{"compound": "vacancy on an O site in a stack of amorphous HfO₂ with TaN(001) electrodes on both sides", "system": "2.1 Å from the outermost atomic plane of the electrode at interface 1, coordinated by 3 Hf and 1 Ta, 8.0×10¹³ cm⁻²", "method": "HSE06", "remark": "one site in one model", "Bader electrons gained by the electrode from the defect": 0.40}
{"compound": "isolated neutral N–Tc atom pair", "system": "lowest-lying state found, measured from the free-atom dissociation limit", "method": "scalar-relativistic MP2", "remark": "not checked against measurements", "energy relative to the separated atoms at R = 0.3 Å [eV]": 2412.3, "energy relative to the separated atoms at R = 0.35 Å [eV]": 1636.1, "energy relative to the separated atoms at R = 0.4 Å [eV]": 1149.2, "energy relative to the separated atoms at R = 0.45 Å [eV]": 833.0, "energy relative to the separated atoms at R = 0.5 Å [eV]": 618.1, "energy relative to the separated atoms at R = 0.6 Å [eV]": 349.9}
{"compound": "silicon dioxide (SiO₂)", "space_group": "P3₁21", "system": "trigonal α-quartz lattice, stretched along [21̄1̄0], other strains unconstrained", "method": "r2SCAN", "initial modulus of elasticity [GPa]": 75}
{"compound": "gaseous Si(iPr)F3", "system": "name: trifluoro(isopropyl)silane", "method": "r²SCAN-D4//ωB97X-D3(BJ)", "remark": "this method's mean absolute error is over its lab check's limit; the ion is at best metastable; a dipole-bound anion wouldn't show in this basis", "EA_ad [eV]": -0.71}